First-principles data

According to RPBE//r2SCAN+rVV10, the reaction H(surface) + HI(g) → I(surface) + H2(g) on Ge(111), with one H on each top Ge atom, after replacing 4.8 H per nm² by I (1.25 nm² cell) (remark: r2SCAN+rVV10 missed its lab check on metals) has a mean reaction energy (from zero up to this coverage) of -0.56 eV and a mean reaction energy (from 2.4 per nm² up to this coverage) of -0.35 eV. At the RPBE//r2SCAN+rVV10 level, the reaction HF(g) → F(surface) + 1/2 H2(g) on (010) surface of NiSi (indexed in Pnma with b as the shortest axis), initially clean, following adsorption of 14.2 fluorine atoms per nm² (1.13 nm² cell) (remark: not checked against measurements; a rebuilt layer, which a real surface needn't reach; the starting surface has a lower form) shows a mean reaction energy (from zero up to this coverage) of -0.95 eV. At the HSE06//r2SCAN+rVV10 level, the reaction H(surface) + 1/2 Cl2(g) → Cl(surface) + 1/2 H2(g) on Si(111), H-capped at every top Si atom, with Cl in place of 0.9 H per nm² (1.15 nm² cell) (remark: r2SCAN+rVV10 missed its lab check on metals) shows a mean reaction energy (from zero up to this coverage) of -1.65 eV. At the RPBE//r2SCAN+rVV10 level, the reaction NH2(surface) + HBr(g) → Br(surface) + NH3(g) on AlN(0001), with NH2 on three in four of the top Al atoms and NH3 on the rest, after replacing 1.0 NH2 per nm² by Br (1.00 nm² cell) (remark: not checked against measurements; the polar slab has an unscreened field) shows a mean reaction energy (from zero up to this coverage) of -0.78 eV. According to HSE06//r2SCAN+rVV10, the reaction HF(g) → F(surface) + 1/2 H2(g) on bare InP(110) following fluorine adsorption, 20.4 × 10¹⁴ cm⁻² F added (1.47 nm² cell) (remark: r2SCAN+rVV10 missed its lab check on metals; a rebuilt layer, which a real surface needn't reach) has a mean reaction energy (from zero up to this coverage) of -0.41 eV. At the RPBE//r2SCAN+rVV10 level, the reaction S(g) → S(surface) on Cu(110) slab, initially bare, with S surface coverage of 8.4 atoms per square nanometre (0.72 nm² cell) (remark: r2SCAN+rVV10 missed its lab check; a rebuilt layer, which a real surface needn't reach) shows a mean reaction energy (from zero up to this coverage) of -3.86 eV. At the r2SCAN+rVV10 level, the reaction O(surface) + 2 HF(g) → 2 F(surface) + H2O(g) on rearranged form of amorphous SiO2 with F, after replacing 1.4 O per nm² by 2 F each (1.45 nm² cell) (remark: not checked against measurements; one patch of a glass that a learned potential made) shows a mean reaction energy (from zero up to this coverage) of -1.25 eV and a mean reaction energy (from 0.7 per nm² up to this coverage) of -1.14 eV. According to r2SCAN+rVV10, the reaction O(surface) + F2(g) → 2 F(surface) + 1/2 O2(g) on fluorinated rutile SnO2(110), with 4.7 terminal F and 4.7 bridging F per nm², after replacing 2.3 O per nm² by 2 F each (1.29 nm² cell) (remark: not checked against measurements; a rebuilt layer, which a real surface needn't reach; sensitive to the slab's thickness) has a mean reaction energy (from zero up to this coverage) of -3.37 eV. At the r2SCAN+rVV10 level, the reaction HCl(g) → HCl(surface, split or whole) on initially clean beta-Si3N4(10-10) after adsorption of 2.3 × 10¹⁴ HCl molecules/cm² (1.32 nm² cell) (remark: not checked against measurements; a rebuilt layer, which a real surface needn't reach) shows a mean reaction energy (from zero up to this coverage) of -4.41 eV and a mean reaction energy (from 1.5 per nm² up to this coverage) of -4.48 eV. According to r2SCAN+rVV10, the reaction H2S(g) → S(surface) + H2(g) on bare RuAl(110) following sulfur adsorption, 12.0 × 10¹⁴ cm⁻² S added (1.00 nm² cell) (remark: this method missed its lab check; a rebuilt layer, which a real surface needn't reach; r2SCAN+rVV10's magnetism here may be an artefact) has a mean reaction energy (from zero up to this coverage) of -1.50 eV. At the RPBE//r2SCAN+rVV10 level, the reaction NH3(g) → N(surface) + 3/2 H2(g) on Al(110) slab, initially bare, with N surface coverage of 13.3 atoms per square nanometre (0.90 nm² cell) (remark: r2SCAN+rVV10 missed its lab check; a rebuilt layer, which a real surface needn't reach) shows a mean reaction energy (from zero up to this coverage) of -0.82 eV. According to rev-vdW-DF2//r2SCAN+rVV10, the reaction Cl(g) → Cl(surface) on TiN(111), with a full layer of O in the places of the next N, after adsorbing 19.4 Cl per nm² (0.93 nm² cell) (remark: not checked against measurements; a rebuilt layer, which a real surface needn't reach) has a mean reaction energy (from zero up to this coverage) of -2.48 eV. At the rev-vdW-DF2//r2SCAN+rVV10 level, the reaction H2S(g) → S(surface) + H2(g) on Mo(110) slab, initially bare, with S surface coverage of 1.2 atoms per square nanometre (0.84 nm² cell) (remark: r2SCAN+rVV10 missed its lab check) shows a mean reaction energy (from zero up to this coverage) of -2.99 eV. At the rev-vdW-DF2//r2SCAN+rVV10 level, the reaction HCl(g) → HCl(surface, split or whole) on aminated monoclinic HfO2(001) (3.8 bridging NH2/nm², 3.8 bridging OH/nm²) after adsorption of 3.8 HCl/nm² (1.05 nm² cell) (remark: not checked against measurements; a rebuilt layer, which a real surface needn't reach; the starting surface has a lower form) shows a mean reaction energy (from zero up to this coverage) of -1.68 eV and a mean reaction energy (from 1.9 per nm² up to this coverage) of -1.48 eV. According to r2SCAN+rVV10, the reaction H(surface) + HI(g) → I(surface) + H2(g) on Si0.5Ge0.5(100)-2×1 with one H per dimer atom, post-replacement of 4.9 H/nm² with I (1.23 nm² cell) (remark: this method missed its lab check on metals; one random arrangement of the alloy) has a mean reaction energy (from zero up to this coverage) of -0.93 eV and a mean reaction energy (from 3.3 per nm² up to this coverage) of -0.81 eV. According to r2SCAN+rVV10, the reaction O(g) → O(surface) on Pt(111) slab, initially bare, with O surface coverage of 22.5 atoms per square nanometre (0.80 nm² cell) (remark: this method missed its lab check; a rebuilt layer, which a real surface needn't reach; r2SCAN+rVV10's magnetism here may be an artefact) has a mean reaction energy (from zero up to this coverage) of -3.69 eV.